Calculated properties

1. Nb₂Ni₃Rh₃ [Pmmm, #47]: r2SCAN mean atoms-in-molecules (AIM) charge on Nb 1.40 e, mean atoms-in-molecules (AIM) charge on Ni -0.26 e, mean atoms-in-molecules (AIM) charge on Rh -0.67 e
2. CsGeKSSe₂ [C2/m, #12]: r2SCAN+rVV10 mean atoms-in-molecules (AIM) charge on Cs 0.81 e, mean atoms-in-molecules (AIM) charge on K 0.83 e, mean atoms-in-molecules (AIM) charge on Ge 1.15 e, mean atoms-in-molecules (AIM) charge on Se -0.86 e, mean atoms-in-molecules (AIM) charge on S -1.06 e
3. H₁₃LiMg₄Os₂ [P6₃/mmc, #194]: r2SCAN mean atoms-in-molecules (AIM) charge on Li 0.90 e, mean atoms-in-molecules (AIM) charge on Mg 1.70 e, mean atoms-in-molecules (AIM) charge on Os -0.47 e, mean atoms-in-molecules (AIM) charge on H -0.52 e
4. O₄Sc₂Zn spinel: r2SCAN mean atoms-in-molecules (AIM) charge on Zn 1.35 e, mean atoms-in-molecules (AIM) charge on Sc 2.07 e, mean atoms-in-molecules (AIM) charge on O -1.37 e